Within r²SCAN+rVV10, RbAgSb2Te4 (R-3m) (remark: without LO-TO splitting) is found to have a highest-frequency Γ mode without LO–TO splitting of 163 cm-1.
Within r2SCAN, K2(N3)I (P4/mbm) (remark: without LO-TO splitting) is found to have a highest-frequency Γ mode without LO–TO splitting of 2116 cm-1.
lead diformate (P2_1/c) was studied in r2SCAN (remark: without LO-TO splitting), where its highest-frequency Γ mode without LO–TO splitting equals 2992 cm-1.
Within r²SCAN+rVV10, In1 Sn1 Te4 Tl1 (I222) (remark: without LO-TO splitting) is found to have a highest-frequency Γ mode without LO–TO splitting of 204 cm-1.
Within r²SCAN+rVV10, vanadium antimonate (P2_1/m) (remark: without LO-TO splitting) is found to have a highest-frequency Γ mode without LO–TO splitting of 908 cm-1.
Within r2SCAN, Mg1 O8 Pd1 S2 (P2_1/c) (remark: without LO-TO splitting) is found to have a highest-frequency Γ mode without LO–TO splitting of 1306 cm-1.
Within r²SCAN+D4, H1 I2 La1 (P6_3/mmc) (remark: without LO-TO splitting) is found to have a highest-frequency Γ mode without LO–TO splitting of 858 cm-1.
Lu2 O9 Zr3 (P-1) was studied in r2SCAN (remark: without LO-TO splitting), where its highest-frequency Γ mode without LO–TO splitting equals 698 cm-1.
Cu3 Na3 O2 Te1 (R-3m) was studied in r2SCAN (remark: without LO-TO splitting), where its highest-frequency Γ mode without LO–TO splitting equals 463 cm-1.
Cs2TiS3 (Cmcm) was studied in r2SCAN (remark: without LO-TO splitting), where its highest-frequency Γ mode without LO–TO splitting equals 453 cm-1.
As3 Ca4 K1 (P4/mmm) was studied in r²SCAN+rVV10 (remark: without LO-TO splitting), where its highest-frequency Γ mode without LO–TO splitting equals 250 cm-1.
Cd1 H1 Sb1 Sr1 (P3m1) was studied in r2SCAN (remark: without LO-TO splitting), where its highest-frequency Γ mode without LO–TO splitting equals 1168 cm-1.